crystal	space group	theory	result
Fe$_{2}$Pd$_{6}$Sb	Fmmm	r²SCAN	mean Bader basin volume (Fe) 10.8 Å³; mean Bader basin volume (Pd) 16.4 Å³; mean Bader basin volume (Sb) 16.5 Å³
Rb$_{6}$ZnFeO$_{5}$	Cm	r2SCAN+U	mean Bader basin volume (Rb) 27.1 Å³; mean Bader basin volume (Zn) 16.4 Å³; mean Bader basin volume (Fe) 18.3 Å³; mean Bader basin volume (O) 19.1 Å³
ordered YGa$_{0.5}$Al$_{0.5}$	Fm$\bar{3}$m	r²SCAN	mean Bader basin volume (Y) 17.5 Å³; mean Bader basin volume (Ga) 28.1 Å³; mean Bader basin volume (Al) 29.1 Å³
MgPdIr$_{2}$O$_{6}$	Cmmm	r²SCAN	mean Bader basin volume (Mg) 5.3 Å³; mean Bader basin volume (Pd) 15.1 Å³; mean Bader basin volume (Ir) 12.8 Å³; mean Bader basin volume (O) 10.9 Å³
Y$_{3}$PtAu$_{2}$In$_{3}$	P$\bar{6}$2m	r²SCAN	mean Bader basin volume (Y) 15.9 Å³; mean Bader basin volume (Pt) 26.0 Å³; mean Bader basin volume (Au) 30.3 Å³; mean Bader basin volume (In) 22.5 Å³
Sc$_{3}$FeCo$_{8}$	R3m	r²SCAN	mean Bader basin volume (Sc) 10.4 Å³; mean Bader basin volume (Fe) 13.8 Å³; mean Bader basin volume (Co) 14.1 Å³
Sr$_{3}$CoMn$_{2}$O$_{9}$	C2/m	r2SCAN+U	mean Bader basin volume (Sr) 15.0 Å³; mean Bader basin volume (Co) 7.1 Å³; mean Bader basin volume (Mn) 6.5 Å³; mean Bader basin volume (O) 11.7 Å³
Cs$_{3}$Li$_{2}$SnI$_{9}$	P$\bar{3}$m1	r2SCAN+rVV10	mean Bader basin volume (Cs) 41.9 Å³; mean Bader basin volume (Li) 4.1 Å³; mean Bader basin volume (Sn) 17.9 Å³; mean Bader basin volume (I) 51.6 Å³
Pb$_{2}$MnReO$_{6}$	I4mm	r2SCAN+U	mean Bader basin volume (Pb) 21.1 Å³; mean Bader basin volume (Mn) 10.3 Å³; mean Bader basin volume (Re) 9.5 Å³; mean Bader basin volume (O) 12.9 Å³
Y3CoPd	P21/m	r²SCAN	mean Bader basin volume (Y) 19.6 Å³; mean Bader basin volume (Co) 24.2 Å³; mean Bader basin volume (Pd) 37.2 Å³
La$_{3}$NiZn$_{2}$	Pnma	r²SCAN	mean Bader basin volume (La) 26.1 Å³; mean Bader basin volume (Ni) 20.7 Å³; mean Bader basin volume (Zn) 26.5 Å³
Gd$_{5}$O$_{4}$(TeO$_{3}$)$_{2}$I$_{3}$	C2/m	r²SCAN	mean Bader basin volume (Gd) 15.2 Å³; mean Bader basin volume (Te) 19.5 Å³; mean Bader basin volume (I) 43.4 Å³; mean Bader basin volume (O) 14.0 Å³
CsK$_{3}$As$_{2}$O$_{5}$	Cm	r²SCAN	mean Bader basin volume (Cs) 34.9 Å³; mean Bader basin volume (K) 20.3 Å³; mean Bader basin volume (As) 21.6 Å³; mean Bader basin volume (O) 17.6 Å³
ScMoGe	P4/nmm	r²SCAN	mean Bader basin volume (Sc) 12.0 Å³; mean Bader basin volume (Mo) 17.0 Å³; mean Bader basin volume (Ge) 24.0 Å³
Sc$_{6}$As$_{2}$P$_{3}$S	C2/m	r²SCAN	mean Bader basin volume (Sc) 10.7 Å³; mean Bader basin volume (As) 28.9 Å³; mean Bader basin volume (P) 27.4 Å³; mean Bader basin volume (S) 26.0 Å³
TiZnSb	P4/nmm	r²SCAN	mean Bader basin volume (Ti) 12.2 Å³; mean Bader basin volume (Zn) 16.2 Å³; mean Bader basin volume (Sb) 28.8 Å³